Computed values

Ta4AlC3 MAX phase, F(C) center (site 2 of 2), 16.7% F | OFR2 | density of states within about 0.4 eV of the Fermi level: 0.422 states/eV per atom
hexagonal Mg15Y (P-6m2, #187), Pb(Mg) center (site 1 of 5), 1 in 45 | DFT-HSE06 | density of states within about 0.4 eV of the Fermi level: 0.412 states/eV per atom
NbCoAl5 (P4/mmm), Fe substituting for Co, 1 in 4 | optB88-vdW | density of states within about 0.4 eV of the Fermi level: 0.493 states/eV per atom
RuPtAl4 (R-3m) | mBEEF | density of states within about 0.4 eV of the Fermi level: 0.432 states/eV per atom
γ-VH2 | DFT-HSE06 | density of states within about 0.4 eV of the Fermi level: 0.390 states/eV per atom
cubic Nb8Ta3AlMo4 (Pm-3m, #221) | DFT-r2SCAN | density of states within about 0.4 eV of the Fermi level: 0.874 states/eV per atom
TiNbZn4 (F-43m), neutral Ti-on-Zn antisite, 24-atom cell | DFT-r2SCAN | density of states within about 0.4 eV of the Fermi level: 0.905 states/eV per atom
hexagonal Zr2TiC (P-6m2, #187), P(C) center, 1 in 8 | DFT-HSE06 (remark: doubtful: the average over energy may be far from the value at the Fermi level itself, and can even change the other way) | density of states within about 0.4 eV of the Fermi level: 0.560 states/eV per atom